B2 LuAg was studied in DFT (PBE), where its density of states within about 0.2 eV of the Fermi level equals 0.551 states/eV per atom, its mean Fermi velocity equals 6.173 10⁵ m/s, its shear modulus (Hill average) equals 31.34 GPa, its Young's modulus (Hill average) equals 82.36 GPa, its elastic constant C11 equals 103.6 GPa and its elastic constant C12 equals 58.87 GPa.

Within PBE+D3(BJ), 1T-TaS₂ (P3̄m1) is found to have a density of states within about 0.2 eV of the Fermi level of 0.462 states/eV per atom, a mean Fermi velocity of 5.633 10⁵ m/s, a shear modulus (Hill average) of 41.40 GPa, a Young's modulus (Hill average) of 98.65 GPa, an elastic constant C11 of 185.5 GPa and an elastic constant C12 of 31.48 GPa.